{"formula": "BaFe₂N₂", "sg": "#139", "xc": "DFT-r2SCAN", "mass density [g cm⁻³]": 6.69, "cohesive energy [eV atom⁻¹]": 4.53, "total DOS at the Fermi energy [per eV per atom]": 0.181}
{"formula": "CuCo3S4", "sg": "I-42m", "xc": "DFT-r2SCAN", "mass density [g cm⁻³]": 4.41, "cohesive energy [eV atom⁻¹]": 4.19, "total DOS at the Fermi energy [per eV per atom]": 0.426}
{"formula": "CsLi₃Mn₄Sb₄", "sg": "#107", "xc": "r2SCAN+rVV10", "mass density [g cm⁻³]": 4.88, "cohesive energy [eV atom⁻¹]": 3.04}
{"formula": "cubic calcium ferrate(IV)", "xc": "DFT-r2SCAN", "mass density [g cm⁻³]": 4.55, "energy above the convex hull of competing phases [meV per atom]": 32, "cohesive energy [eV atom⁻¹]": 5.30, "total DOS at the Fermi energy [per eV per atom]": 0.17}
{"formula": "neodymium borate", "sg": "#62", "xc": "DFT-PBE", "mass density [g cm⁻³]": 5.60, "energy above the convex hull of competing phases [meV per atom]": 8}
{"formula": "Rb₂MgZnF₆", "sg": "#225", "xc": "DFT-r2SCAN", "mass density [g cm⁻³]": 4.57, "energy above the convex hull of competing phases [meV per atom]": 1, "cohesive energy [eV atom⁻¹]": 4.17}
{"formula": "FeAu₃Cl₆", "sg": "#162", "xc": "r2SCAN+U+rVV10", "mass density [g cm⁻³]": 6.54, "energy above the convex hull of competing phases [meV per atom]": 133}
{"formula": "TaFe3B2", "sg": "P6/mmm", "xc": "DFT-PBE", "mass density [g cm⁻³]": 10.24, "energy above the convex hull of competing phases [meV per atom]": 104, "cohesive energy [eV atom⁻¹]": 6.26, "total DOS at the Fermi energy [per eV per atom]": 0.71}
{"formula": "Sc₂CuGa₈", "sg": "#123", "xc": "DFT-r2SCAN", "mass density [g cm⁻³]": 6.42, "cohesive energy [eV atom⁻¹]": 3.53, "total DOS at the Fermi energy [per eV per atom]": 0.34}
{"formula": "GdRh₃B₂", "sg": "#191", "xc": "DFT-PBE", "mass density [g cm⁻³]": 10.10, "energy above the convex hull of competing phases [meV per atom]": -3, "cohesive energy [eV atom⁻¹]": 6.26, "total DOS at the Fermi energy [per eV per atom]": 0.49}
{"formula": "Ba₃FeO₅", "sg": "#72", "xc": "r2SCAN+U", "mass density [g cm⁻³]": 5.83, "energy above the convex hull of competing phases [meV per atom]": 12}
{"formula": "LiFe(AsO4)Cl", "sg": "P21/m", "xc": "r2SCAN+U", "mass density [g cm⁻³]": 3.65, "energy above the convex hull of competing phases [meV per atom]": 15}
{"formula": "V2MoO8", "sg": "P1", "case": "no spin", "xc": "r2SCAN+rVV10", "mass density [g cm⁻³]": 3.80}
{"formula": "MgAu₂O₆", "sg": "#162", "xc": "r2SCAN+rVV10", "mass density [g cm⁻³]": 7.96, "energy above the convex hull of competing phases [meV per atom]": 239, "cohesive energy [eV atom⁻¹]": 3.51}
{"formula": "MnF4", "sg": "I4/mmm", "xc": "DFT-PBE", "mass density [g cm⁻³]": 2.98, "energy above the convex hull of competing phases [meV per atom]": 97, "cohesive energy [eV atom⁻¹]": 3.87, "total DOS at the Fermi energy [per eV per atom]": 0.73}
{"formula": "BeSbF₅", "sg": "#12", "xc": "r2SCAN+rVV10", "mass density [g cm⁻³]": 3.31, "energy above the convex hull of competing phases [meV per atom]": 81, "cohesive energy [eV atom⁻¹]": 4.45}